Simulation summary

Formula & System & Functional & Remark & Calculated bandgap energy (counting any defect levels) [eV] \\
\hline
Gd- and Ta-codoped o-Hf0.5Zr0.5O2 (Pca2₁), Gd at 12.5% and Ta at 12.5% of the cation sublattice & stress-free, one quasi-random Hf12Zr12Gd4Ta4O64 cell & DFT-HSE06 & not checked against measurements; 4f levels left out & 5.25 \\
wurtzite Al0.75Sc0.25N doped with Ge (12.5% of cation sites), charge-compensated by cation vacancies (4.17% of cation sites) & stress-free, one quasi-random Al28Sc12Ge6N48 cell & DFT-HSE06 & this method missed its lab check & 3.74 \\